Calculated properties

We ran r²SCAN+rVV10 on a C atom (in C2H7O2Si; bonded to 3 H and O) of the adsorbed product of the step O-SiMe(OMe)2* + H2O → O-SiMe(OH)(OMe)* + MeOH (earlier: SiMe(OMe)3 binds at O-H and loses OMe as MeOH) on amorphous SiO₂ surface with OH at an areal density of 4.1 nm⁻² (at a coverage of 0.69/nm²) (remark: one small patch, and a learned potential made the glass; the surface is metastable, as it has a lower form; the product may have lower forms) and found that its C-H bond distance is 1.09 Å, its C-O bond distance is 1.43 Å and its vertical distance above the highest heavy atom of the adsorbate-free surface is -0.4 Å.